Computed values

Within PBEsol on r2SCAN geometries, the recoil ejection of SiH3 from the surface of Si(110), with one H on each top Si atom, then modified (added H: 4.8 per nm²) (kick along the outward normal to the group SiH3 as a whole, which has 1 Si-Si bond to the surface and whose Si lies 0.97 Å below the highest atom, 1.25 nm² cell at 0 K) (remark: the same calculation in r2SCAN missed its lab check on differences between elements' cohesive energies) is found to have a frozen-atom removal energy (to take neutral SiH3 far away with every atom frozen) of 3.05 eV.
the aqueous conversion of [Ga(C3H4N2)(OH)(H2O)4]²⁺ (octahedral, singlet, ligand bound by 1 ring N, protonated at ring N) to [Ga(C3H4N2)(OH)(H2O)3]²⁺ (trigonal bipyramidal, singlet, ligand bound by 1 ring N, protonated at ring N) (balanced by liquid water; ligand, in any protonation state: imidazole) was studied in PBE0-D3(BJ)/SMD//B3LYP-D4 with no outer waters (remark: not checked against measurements), where its standard Gibbs energy change at 25 °C equals 7.5 kJ/mol.
Within RPBE, Ni-site P at the [1-10] symmetric tilt Σ3 (112) grain boundary in CsCl-type NiAl (areal solute density 1/0.80 nm⁻²) (remark: not checked against measurements) is found to have a Rice-Wang change in the work of separation per solute atom (negative if embrittling) (solute at its most stable site on either fracture surface) of -2.09 eV.
Within PBEsol + harmonic transition-state theory on rescaled r2SCAN geometries and vibrations, an extra Cl atom in amorphous Ru50Ta50 (mean over cells, no tunneling) (remark: not checked against measurements; a site's energy may be too low, if the glass itself settled; an unconverged hop may be higher; for H in metallic glasses such barriers are mostly above the measured ones; a learned potential made the glass; may be off by several orders of magnitude) is found to have a log10 of the diffusivity in m²/s (25 °C) of -42.7, a log10 of the diffusivity in m²/s (100 °C) of -35.5 and a log10 of the diffusivity in m²/s (400 °C) of -22.8.
the surface step NH3* + Cl* ⟶ NH2* + HCl* on C54-type TiSi2(111) terminated by Si was studied in harmonic transition-state theory on rev-vdW-DF2 (remark: this method missed its lab check on barriers), where its log10 of the forward rate constant in s⁻¹ (200 °C, per site at unit coverages) equals 3.5, its log10 of the forward rate constant in s⁻¹ (300 °C, per site at unit coverages) equals 5.2, its log10 of the forward rate constant in s⁻¹ (400 °C, per site at unit coverages) equals 6.3 and its log10 of the backward rate constant in s⁻¹ (300 °C, per site at unit coverages) equals 9.4.
Within ωB97M-V//ωB97X-D3(BJ), gas-phase abstraction from BBr3 by atomic hydrogen to form BBr2 and HBr (remark: this method missed its lab check on activation energies) is found to have an activation enthalpy at 298 K (from separated reactants, doublet path) of 74.3 kJ/mol.
The reaction N-Hf(NMe2)3* + NH3 → N-Hf(NH2)(NMe2)2* + HNMe2 (co-reactant's ligand exchange; following N-H* + Hf(NMe2)4 → N-Hf(NMe2)3* + HNMe2; the grafted Hf is bonded to one NH and one NH2 of the surface) on β-Si3N4(0001) substrate with reactive-site densities of 6.0 NH2/nm² and 6.0 NH/nm² (lateral cell area of 1.50 nm²) was studied in r2SCAN+rVV10 (remark: not checked against measurements), where its adsorption energy before reaction (negative if bound) equals -0.74 eV, its reaction energy (from the separated reactants to the separated products) equals 0.14 eV, its reaction energy (from the separated reactants to the separated products, at the best site found) equals -0.05 eV, its reaction energy (from the separated reactants to the adsorbed products, before desorption) equals -0.19 eV and its desorption energy of the gaseous product equals 0.33 eV.
Within DFT-PBEsol, a supported Ir_3 cluster on bare GaN(10-10) (adsorbed without reacting with the surface) (remark: the same calculation in r2SCAN+rVV10 missed its lab check) is found to have an energy of the heaped or upright form less the flat-lying form of 1.17 eV.
Within DFT (LDA), polar orthorhombic (Pca21) HfO2 with La on 6.25% of the cation sites and Nb on 6.25% of the cation sites ((001) film at -2% biaxial strain, one quasi-random Hf28La2Nb2O64 cell) (remark: not checked against measurements) is found to have a mean static permittivity (at fixed strain) of 22.2, a static permittivity normal to the film (at fixed strain) of 23.1, a mean optical permittivity of 5.31, a static permittivity along the long axis a (at fixed strain) of 19.5, a static permittivity along b (at fixed strain) of 24.1 and a static permittivity along the polar axis c (at fixed strain) of 23.1.
The reaction Cl* + H* → HCl(g) (recombinative desorption) at neighbouring atoms of two dimers in one row (Si-Cl and Si-H) on otherwise H-covered Ge(001)-2×1, with its top layer of Si (2.56 nm² cell) was studied in r2SCAN+rVV10 (remark: a state with two lone dangling bonds may have a lower, spin-polarized form), where its zero-point correction to the reaction energy (to the separated products) equals -0.07 eV.
Within rev-vdW-DF2, the reaction NiCp2* → Ni(Cp)* + (Cp)* on Ni/Si-terminated NiSi(111) precovered with 1.9 (Cp) per nm² (lateral cell area: 1.54 nm²) (remark: this method missed its lab check on clean surfaces' barriers; DFT didn't follow the whole path) is found to have an activation barrier from the adsorbed reactant of 1.33 eV.
Within vdW-DF2, SbMe3 adsorbed on bare Cu(111) (coverage 1.14 per nm², intact) (remark: the same calculation in r2SCAN+rVV10 missed its lab check) is found to have an adsorption energy (negative if bound) of -0.72 eV.
Within rev-vdW-DF2, Ru(EtCp)(dmpd) adsorbed on Ru(0001) precovered with 5.0 O per nm² (1.59 nm² cell, dmpd: 2,4-dimethylpentadienyl) is found to have a shortest bond from adsorbate H to surface Ru of 1.98 Å, a longest Ru-C bond length within the adsorbate of 2.23 Å and a longest C-C bond length within the adsorbate of 1.53 Å.
the aqueous conversion of [HfF(OH)(H2O)5]²⁺ (distorted pentagonal bipyramidal, singlet) to [HfF(OH)(H2O)6]²⁺ (dodecahedral, singlet) (balancing H2O in the liquid state) was studied in ωB97M-V/SMD//B3LYP-D4 with no outer waters (remark: not checked against measurements), where its standard Gibbs energy change at 25 °C equals 4.6 kJ/mol.
Within r2SCAN+rVV10//rev-vdW-DF2, the reaction Al(CH3CH(CH2)CH3)3(g) + Ir(acac)(CO)2(g) → IrAl(s) + CH3C(O)CHCCH2(g) + 2 CH3C(CH2)CH3(g) + CH3CCH(g) + 3 CO(g) + 4 H2(g) (acac: acetylacetonate) (remark: this method missed its lab check, putting depositions too far uphill) is found to have an electronic reaction energy of 8.23 eV, a reaction free energy with each gas at 1 bar (200 °C) of 0.68 eV, a reaction free energy with each gas at 1 bar (300 °C) of -0.63 eV and a reaction free energy with each gas at 1 bar (400 °C) of -1.95 eV.
Within ωB97M-V//r2SCAN+rVV10, an inhibitor layer of butyltrihydroxysilane (bound by Si(nBu)(OH)3 + OH* → SiC4H11O3* + H2O) on amorphous HfO2 with 6.7×10¹⁴ OH/cm² (slab cell with a surface area of 1.19 nm²) (remark: r2SCAN+rVV10 missed its lab check on layers' densities and losses; one patch of a glass that a learned potential made; sensitive to the site; some protons have moved) is found to have a reaction energy per added molecule (from 0 to 0.8 per nm²) of -1.50 eV, a reaction energy per added molecule (from 0.8 to 1.7 per nm²) of -1.32 eV, a reaction energy per added molecule (from 1.7 to 2.5 per nm²) of -1.07 eV, a reaction energy per added molecule (from 2.5 to 3.3 per nm²) of -1.05 eV, a reaction energy per added molecule (from 3.3 to 4.2 per nm²) of -0.61 eV and a reaction energy per added molecule (from 4.2 to 5 per nm²) of -0.15 eV.